Calculated properties

Compound	Space group	Method	Result
Co2Ir	Immm	r2SCAN	spectral width of the hyperbolic regime 0.00 eV; average imaginary part of the interband relative permittivity (800–2500 nm) 46
Li5PSe4F2	Amm2	r2SCAN	calculated VBM–CBM gap 1.62 eV
Ag2CrO4	Fddd	r2SCAN shifted to the HSE06 gap	calculated onset–gap separation (E_onset − E_gap) 0.01 eV; direct absorption onset at α = 10 μm⁻¹ 2.45 eV; direct optical absorption coefficient α at λ = 589 nm 5.4 per μm; ideal solar cell efficiency for a 0.5 μm thick absorber with direct absorption only 28.7 %
Ca2RhBi2	C2/m	r2SCAN+rVV10	avg. Bader charge (Ca) 1.37 e; avg. Bader charge (Rh) -1.10 e; avg. Bader charge (Bi) -0.82 e
CoInGa2O6	C2/c	HSE06	calculated VBM–CBM gap 3.17 eV
Zr2NiZn	P4/mmm	r2SCAN	plasma frequency 3.06 eV; rms band velocity at the Fermi level 3.10 ×10⁵ m/s; interconnect figure of merit ρλ 17.5 ×10⁻¹⁶ Ω m²; ωp,min 2.17 eV; ωp,max 3.42 eV; ρ × λ (best axis) 14.1 ×10⁻¹⁶ Ω m²
InOF	Pmmn	r2SCAN+rVV10	In-site Vzz 10.3 ×10²¹ V/m²; ηQ(In) 0.89; absolute value of the nuclear quadrupole coupling constant of indium 193 MHz; highest nuclear quadrupole resonance frequency of indium 29.9 MHz; O-site Vzz 3.52 ×10²¹ V/m²; ηQ(O) 0.23
W6AlGe	Pm-3	r2SCAN	C11 544 GPa; C12 142 GPa; C44 122 GPa